Q: What does MACE-MPA-0 (machine-learned potential) give for CaSb2ZrO6 (#146)?
A: The volume per atom is 17.2 Å3/atom.

Q: What does DFT (PBEsol) give for Nb3Te4 (niobium telluride) (#176)?
A: The formation energy from the elements is -0.50 eV per atom.

Q: What does DFT-LDA give for Y2SiBr2 (#166)?
A: The C33 is 41.25 GPa, the C44 is 11.96 GPa and the Poisson's ratio from the Hill-averaged bulk and shear moduli is 0.289.

Task: estimate the PBEsol+SOC result for Mn2FeAl intermetallic (#123) (cell parameters taken from Mn2FeGa).
Answer: electronic DOS in a window of about ±0.2 eV centered on the Fermi energy 0.813 states/eV per atom, maximum local spin moment 1.885 μ_B and largest magnitude of the atomic orbital moment μL 0.038 μ_B